Calculated properties

crystal & system & theory & remark & result \\
\hline
hydroxylated hexagonal La2O3(0001), with 10.0 OH per nm² & reaction [C4H9S]* + Ru(tmm)(CO)3 → [C4H9S]Ru(tmm)(CO)2* + CO (Ru(tmm)(CO)3 = tricarbonyl(trimethylenemethane)ruthenium) at a full inhibitor layer of butanethiol (bound by BuSH + OH* → C4H9S* + H2O; 5.8 per nm²), less one molecule per cell,, 1.20 nm² cell, gas at 10 Pa & transition-state theory on HSE06-D3(BJ)//r²SCAN+rVV10 & not checked against measurements; a higher saddle may lie on the way; a spectator ligand has slipped on or left its metal; an unconfirmed saddle; other bonds change too; the slab has a lower form; the surface has many forms, and lower ones may exist; with estimated vibrations & Arrhenius activation energy of the reaction from the adsorbed state (250 °C) 3.34 eV; log10 of the rate constant of the reaction from the adsorbed state in s⁻¹ (250 °C) -19.9; log10 of the reverse rate constant in s⁻¹ (250 °C) 3.6; log10 of the reaction probability per collision (250 °C) -32.5 \\
OH-terminated monoclinic HfO$_{2}$(-111) (2.3 terminal and 2.3 bridging OH nm⁻²) & reaction O-H* + HfCl4 → O-HfCl3* + HCl at a full inhibitor layer of (dimethylamino)trimethylsilane (bound by SiMe3(NMe2) + H* → SiC3H9* + C2H7N; 3.1 per nm²), less one molecule per cell,, 1.31 nm² cell, gas at 10 Pa & transition-state theory on HSE06-D3(BJ)//r²SCAN+rVV10 & not checked against measurements; from a constrained structure, not a true saddle; the reference layer relaxed to a lower form; with estimated vibrations & Arrhenius activation energy of the reaction from the adsorbed state (250 °C) 1.46 eV; log10 of the rate constant of the reaction from the adsorbed state in s⁻¹ (250 °C) -0.3; log10 of the reaction probability per collision (250 °C) 0.0 \\